DFT results

When the surface reaction Mo(NH₃)P(PF₃)₃(ads) → Mo(NH₃)P(PF₃)₂(ads) + PF₃(ads) on Mo/N-terminated β-Mo₂N(001) is calculated with rev-vdW-DF2 (remark: this method puts whole depositions too far uphill), the reaction energy (each species adsorbed separately) is -0.97 eV.
When an O atom (bonded to 2 In and 2 Ga; 3.24 Å from the defect) at interstitial H (charge -1; as H on metal; nearest metals Ga at 1.6 Å, Ga at 2.1 Å, In at 2.9 Å, Ga at 3.0 Å and Ga at 3.0 Å) in a-In-Ga-O (cation ratio In:Ga = 1:5) is calculated with LAK on r2SCAN geometries (remark: such values missed their lab check; a learned potential made the glass; usually not the lowest form at this charge), the quadrupole coupling C_Q of ¹⁷O is 1.77 MHz.
We ran r2SCAN + T-matrix on Mn on Ga's site in wurtzite GaN (P63mc) (neutral, 4 unpaired electrons) (remark: not checked against measurements; leaves out scattering by the defect's spin or reorientation) and found that its lowest resonant phonon-scattering frequency (sharp or broad, from the scattering phase shifts) is 3.7 THz.
When the band of the antisymmetric C-H stretch of CH3 bonded to N (the lower in wavenumber of 2 such; 2 modes per cell) at the reacting site after the step N-Hf(NH2)(NMe2)2* + NH3 → N-Hf(NH2)2(NMe2)* + HNMe2 (earlier: Hf(NMe2)4 binds at N-H and loses NMe2 as HNMe2, then NH3 replaces the grafted group's NMe2 with NH2, releasing HNMe2) on β-Si₃N₄(0001) (NH₂: 6.0 nm⁻², NH: 6.0 nm⁻²) (cell area 1.5 nm²) is calculated with GGA-PBEsol (remark: such values missed their lab check in r2SCAN+rVV10; another conformer than in r2SCAN+rVV10; the product may have lower forms), the harmonic wavenumber (intensity-weighted mean) is 2876 cm-1.
When H split-off from the Ru(C₆H₆)(chd) adsorbate, leaving Ru(cyclo[CCHCHCHCHCH])(chd)* and H*, on Ru(0001) precoated with 7.5 CO per square nanometre (1.59 nm² cell, chd: 1,3-cyclohexadiene) is calculated with RPBE//rev-vdW-DF2 (remark: any barrier to entering the layer is left out), the energy of the transition state relative to the gas-phase reactant is 1.97 eV.
We ran ωB97X-D3(BJ) on the activated complex of the insertion SiH₂I₂(g) + SiF₂(g) → SiHF₂SiHI₂(g) (singlet pathway) and found that its magnitude of the imaginary frequency is 456 cm-1 and its total Hirshfeld charge on the first reactant's atoms is 0.00 e.
We ran r2SCAN+rVV10 on a shorted metal/Ga₀.₆₇Sc₀.₃₃N/metal structure ((0001)-oriented wurtzite film, Hf(0001) electrodes) (8 cation layers thick, ordered alloy with zigzag minority-cation chains, hcp Hf strained to match the film, single domain) (remark: not checked against measurements; an interface reacted; rough, as the potential in the film isn't linear) and found that its out-of-plane electric field in the film (negative if it opposes the polarization) is 2.5 MV/cm.
We ran r2SCAN meta-GGA on the (Nb_W + Hᵢ) complex in 2H-tungsten disulfide (P6₃/mmc) (2H polytype, experimental lattice parameters, 0 charge state, C2v-symmetric) and found that its mean distance from H to 2 W neighbours (for the defect's H) is 1.834 Å and its net spin moment is 0 μB.
We ran HSE06 hybrid DFT on the W_Ga defect in ordered Ga₀.₈₇₅Al₀.₁₂₅As (F4̄3m) (alloy with ordered site occupancy, 4a crystallographic site with 4 adjacent arsenic atoms, 2.46 Å away on average) (remark: spin-orbit coupling matters here, and is left out; less sure for a partly filled d or f shell) and found that its transition level above valence band (+1/0) is 0.92 eV and its transition level below conduction band (+1/0) is 0.56 eV.
When the gas-phase ion-pair formation e⁻ + W(CO)5(SMe2) → W(CO)4(SMe2)⁻ + CO⁺ + e⁻ is calculated with PBE0-D3(BJ)//ωB97X-D3(BJ) (remark: not checked against measurements), the thermochemical threshold energy at 0 K is 14.40 eV.
When an O atom (neighbours Ga at 1.82 Å (which has 4 O), Ga at 1.83 Å (4 O), In at 2.32 Å (5 O); 3.37 Å from the defect) at an O vacancy holding one H (charge +1; as H on metal; the missing O was bonded to 1 In and 2 Ga; nearest metals Ga at 1.9 Å, In at 2.2 Å, Ga at 2.3 Å, Ga at 3.1 Å and Ga at 3.7 Å) in a-In-Ga-O (cation ratio In:Ga = 1:2) is calculated with r2SCAN meta-GGA (remark: not checked against measurements; a learned potential made the glass; without the cell's charged background, about 0.2 eV higher per unit of positive charge; with the core hole its sign may differ), the initial-state O 1s binding-energy shift (relative to its element's mean in the defect-free film) is 0.14 eV and the initial-state O 1s binding-energy shift (relative to the same atom without the defect) is 0.45 eV.
When an In atom (bonded to 5 O at 2.05 to 2.31 Å) in amorphous In-Ga oxide (In:Ga = 2:1) (defect-free, quenched sample 3) is calculated with LAK on r2SCAN geometries (remark: such values missed their lab check, which had only other elements; a learned potential made the glass), the quadrupole coupling C_Q of ¹¹⁵In is 121 MHz.